{"compound": "ordered Ge₀.₁Si₀.₉", "space_group": "I4̄", "method": "PET-OMat-S (machine-learned potential)", "B_0 [GPa]": 84}